Simulation summary

RPBE//rev-vdW-DF2 gives the reaction Al(C2H5)3* → Al(C2H5)2* + C2H5* on Al-terminated RuAl(100) precovered with 1.9 PF3 per nm² (1.07 nm² cell) (remark: an adsorbed state may be short-lived; no saddle, and the path may rise further) a barrier along the proposed path, relative to the adsorbed reactant of 0.50 eV.
rev-vdW-DF2 predicts that the loss of cyclo[CCH2CH2CHCHCH2CH2CH] from adsorbed Ir(cyclo[CCH2CH2CHCHCH2CH2CH]), leaving adsorbed Ir and adsorbed cyclo[CCH2CH2CHCHCH2CH2CH], on iridium(211) covered beforehand with 3.7 O per nm² (surface cell area 1.09 nm²) (remark: this method missed its lab check on clean surfaces' barriers; no saddle, and the path may rise further) has a barrier along the proposed path, relative to the adsorbed reactant of 2.60 eV and a proposed-path peak energy vs. separately adsorbed products of 1.63 eV.
r2SCAN+rVV10//rev-vdW-DF2 predicts that AlHF2* dissociation to AlHF* + F* at the (111) surface of platinum (remark: the same calculation in rev-vdW-DF2 missed its lab check; no saddle was found on the path) has a barrier along the proposed path, relative to the adsorbed reactant of 1.24 eV and a highest energy on the proposed pathway, relative to the vapor-phase reactant of -0.02 eV.
rev-vdW-DF2 predicts that cyclo[CH(SiI2)CHCHCHCH]* → (Cp)* + SiI2* over ZrSi2(021) with Si termination, indexed with c < a < b (remark: this method missed its lab check; the barrier may be far too high, as the top wasn't joined to the reactant; no saddle, as the path falls straight to the products) has a barrier along the proposed path, relative to the adsorbed reactant of 0.26 eV.
rev-vdW-DF2 gives the reaction Al(CH3CH(CH2)CH3)2Cl* → Al(CH3CH(CH2)CH3)Cl* + CH3CH(CH2)CH3* on Al-terminated D023-ZrAl3(110) (remark: this method missed its lab check; no saddle, as the path falls straight to the products; the top lies below the separated reactants or products) a barrier along the proposed path, relative to the adsorbed reactant of -0.06 eV and a highest energy on the proposed pathway, relative to the vapor-phase reactant of -1.71 eV.
rev-vdW-DF2 gives the surface reaction MoF5(ad) → MoF4(ad) + F(ad) on the Si termination of tetragonal MoSi2(112) in the presence of preadsorbed Si (16.9 atoms per nm²) (surface cell area 1.24 nm²) (remark: this method missed its lab check on clean surfaces' barriers; the surface itself rearranges; the layer rearranges into a lower form than its reference; an adsorbed state may be short-lived; a ligand has nearly left the adsorbed molecule; the layer has a lower arrangement that the search missed; counts from the reactant's rearranged layer; no saddle, as the path falls straight to the products) a barrier along the proposed path, relative to the adsorbed reactant of 0.01 eV.